Within r2SCAN, Rb$_{2}$UO$_{2}$F$_{4}$ (C2/m, monoclinic) is found to have a principal EFG component V$_{zz}$ at the O site of 1.09 ×10²¹ V/m², an O quadrupolar asymmetry parameter η$_{Q}$ of 0.23, an O quadrupolar coupling magnitude of 0.674 MHz, a maximum oxygen nuclear quadrupole resonance (NQR) frequency of 0.200 MHz, a principal EFG component V$_{zz}$ at the F site of -3.46 ×10²¹ V/m² and a F quadrupolar asymmetry parameter η$_{Q}$ of 0.89.
NaAlW2O8 (C2/c) was studied in r2SCAN, where its principal EFG component V$_{zz}$ at the Na site equals 0.49 ×10²¹ V/m², its Na quadrupolar asymmetry parameter η$_{Q}$ equals 0.17, its Na quadrupolar coupling magnitude equals 1.23 MHz, its maximum sodium nuclear quadrupole resonance (NQR) frequency equals 0.617 MHz, its principal EFG component V$_{zz}$ at the Al site equals 0.60 ×10²¹ V/m² and its Al quadrupolar asymmetry parameter η$_{Q}$ equals 0.34.
Rb$_{2}$PdCl$_{2}$F$_{4}$ (I4/mmm, tetragonal) was studied in r2SCAN, where its principal EFG component V$_{zz}$ at the Rb site equals 3.40 ×10²¹ V/m², its Rb quadrupolar asymmetry parameter η$_{Q}$ equals 0.00, its Rb quadrupolar coupling magnitude equals 11.0 MHz, its maximum rubidium nuclear quadrupole resonance (NQR) frequency equals 5.49 MHz, its principal EFG component V$_{zz}$ at the Cl site equals 26.6 ×10²¹ V/m² and its Cl quadrupolar asymmetry parameter η$_{Q}$ equals 0.00.
TiMnFe (Imma, orthorhombic) was studied in r2SCAN, where its principal EFG component V$_{zz}$ at the Ti site equals 0.83 ×10²¹ V/m², its Ti quadrupolar asymmetry parameter η$_{Q}$ equals 0.91, its Ti quadrupolar coupling magnitude equals 4.93 MHz, its maximum titanium nuclear quadrupole resonance (NQR) frequency equals 0.963 MHz, its principal EFG component V$_{zz}$ at the Mn site equals -4.32 ×10²¹ V/m² and its Mn quadrupolar asymmetry parameter η$_{Q}$ equals 0.03.